Calculations on In₂Al₂PBi₃ (space group Pmm2) with DFT (PBEsol) yield a largest Bi–ligand distance in the first coordination shell of 2.876 Å.

Calculations on a nanosheet of Mo₂SSe₃ (+0.75% biaxial strain in its plane) with PET-OMAD-S+D3(BJ) (machine-learned potential) yield an energy relative to the unstrained structure of 1.568 meV atom⁻¹ and a mean in-plane 2D stress (positive = tensile) of 1.125 N/m.

With DFT (PBEsol), we obtain for double perovskite Sr₂MgMoO₆ (space group I4/m) (-1.2% uniaxial strain along [100]) an energy relative to the unstrained structure of 1.115 meV atom⁻¹ and a tension-positive uniaxial stress of -2.453 GPa.

With HSE06@PBE, we obtain for Si₃Ge₃N₈ (space group Pm) (+1.5% shear strain between [100] and [010]) a calculated band gap of 4.57 eV.

Calculations on Sr₂InFeO₅ (space group Ima2) with DFT (r2SCAN) yield a net spin moment of 0.00 Bohr magnetons per atom.

Calculations on Y₂STe₂ (space group P6̄m2) with DFT (r2SCAN) yield an E_f of -1.76 eV/atom.

With MACE-MPA-0 (machine-learned potential), we obtain for Mg₃CuZn₂O₆ (space group Cm) a lowest optical-branch frequency at the BZ center (negative for an imaginary mode) of 79.03 cm⁻¹.

Measurements on Fe (Im-3m) find a = 2.866 Å (bcc, polycrystal, 298 K, high-purity vacuum-melted iron) and a density of 7.87 g/cm³ (α, bcc, 298 K). Calculations on ferrite (Fe) with DFT (PBE) yield a unit-cell edge length a of 2.832 Å, a density ρ of 8.162 g cm⁻³ and an average nearest-neighbor distance ⟨dNN⟩ of 2.453 Å.

Calculations on GaAlP₂ (space group P4̄m2) with DFT (LDA) yield a cell volume per atom of 20.1 Å³ per atom.

With SevenNet-l3i5+D3(BJ) (machine-learned potential), we obtain for BiInSe2Te (space group R3m) an elastic stiffness constant C44 of 19.34 GPa and a Hill-averaged Poisson ratio of 0.363.

Calculations on CsRbAu2 (space group P4/mmm) with DFT (PBE) yield a lowest optical-branch frequency at the BZ center (negative for an imaginary mode) of 32.51 cm⁻¹.

As measured, AlAs (phase not stated) has a density of 3760 kg/m³, or 3.76 g/cm³ (4 K). With DFT (PBEsol), we obtain for wurtzite AlAs a density ρ of 3.685 g cm⁻³, an average nearest-neighbor distance ⟨dNN⟩ of 2.459 Å, a unit-cell edge length a of 4.011 Å, a cell length c of 6.593 Å and a mean distance d_avg of the 4 nearest atoms from the Al site of 2.462 Å.

With DFT (LDA), we obtain for a nanosheet of GeSSe an average in-plane Young's modulus of the sheet of 52.22 N/m.

With DFT (PBEsol), we obtain for a nanosheet of Ga₂SeS an average nearest-neighbor distance ⟨dNN⟩ of 2.394 Å, a thickness between the outermost atoms of 4.696 Å, a unit-cell edge length a of 3.653 Å and a mean distance d_avg of the 4 nearest atoms from the Ga site of 2.404 Å.

Calculations on SnSi₅Ge₆ (space group Pmm2) with DFT (PBE) (remark: doubtful: it includes the strain energy of another functional's geometry) yield an E_f of 0.06 eV/atom.

Calculations on Ca₂Br₃Cl (space group Pm) (-1.2% uniaxial strain along [001]) with DFT (PBEsol) (remark: doubtful) yield a hole effective mass (harmonic mean over directions) of 1.285 m₀.

With DFT (LDA), we obtain for Ru3Al (space group Fm-3m) a cell volume per atom of 13.3 Å³ per atom.

Calculations on SnSiO₄ (space group P2₁) (+1.6% biaxial strain in the (100) plane, other dimensions held) with DFT (PBE) yield an average nearest-neighbor distance ⟨dNN⟩ of 1.745 Å, a distance from silicon to the closest atom in its first coordination shell of 1.630 Å and a largest Si–ligand distance in the first coordination shell of 1.641 Å.

With DFT (PBE), we obtain for Li2In2Sn2Sb3As (space group Fmm2) a cell volume per atom of 29.9 Å³ per atom.

Calculations on TlBiS₂ (space group R3̄m) (-1.2% uniaxial strain along [11-20]) with DFT (PBEsol) (remark: without LO-TO splitting) yield a highest optical phonon frequency at Γ of 239 cm⁻¹.

Calculations on Si₂GeN₄ (space group P2₁/m) (+1.2% biaxial strain in the (100) plane) with DFT (PBEsol) yield a cell volume per atom of 11.2 Å³ per atom.

With DFT (LDA), we obtain for K2SeBr6 (space group Fm-3m) (-1% uniaxial strain along [110]) a calculated minimum vertical band gap of 1.670 eV.

With PBE+rVV10L, we obtain for VSnSe₄ (space group P2/m) an electronic DOS in a window of about ±0.4 eV centered on the Fermi energy of 0.608 states/eV per atom and a max. atomic spin moment ms of 1.074 μ_B.

Calculations on Ag₂H₂PCl (space group Pm) with PBE+D3(BJ) yield a distance from chlorine to the closest atom in its first coordination shell of 1.405 Å and a largest Cl–ligand distance in the first coordination shell of 1.405 Å.

With rev-vdW-DF2, we obtain for hexagonal BN (+2% biaxial strain in the (0001) plane) (remark: doubtful) a hole effective mass (harmonic mean over directions) of 1.188 m₀ and an energy relative to the unstrained structure of 22.55 meV atom⁻¹.

With revTPSS, we obtain for Si2CGe (space group P3m1) an electronic DOS in a window of about ±0.2 eV centered on the Fermi energy of 0.250 states/eV per atom and an average Fermi velocity of 5.797 10⁵ m/s.

Calculations on Ga₂SiTe (space group P3m1) (-1% biaxial strain in the (0001) plane) with DFT (LDA) (remark: without LO-TO splitting) yield a highest optical phonon frequency at Γ of 397 cm⁻¹.

With GFN1-xTB (tight binding), we obtain for 4H-Ge (space group P63/mmc) a lowest optical-branch frequency at the BZ center (negative for an imaginary mode) of 41.63 cm⁻¹.

Calculations on FeNiB₂ (space group I4̄m2) with DFT (PBE) yield an electronic DOS in a window of about ±0.2 eV centered on the Fermi energy of 0.593 states/eV per atom, a spin polarization P close to the Fermi level of -36.74 % and a max. atomic spin moment ms of 1.099 μ_B.

With DFT (PBE), we obtain for Hf₃VCN₃ (space group Amm2) (on the lattice of Ti3VCN3) a calculated band gap of 0.00 eV.

Calculations on ZrNbF6 (space group I4/mmm) with DFT (PBEsol) yield an E_f of -2.97 eV/atom.

Calculations on LaYAl₂O₆ (space group P4/mmm) with DFT (r2SCAN) yield a calculated band gap of 3.65 eV.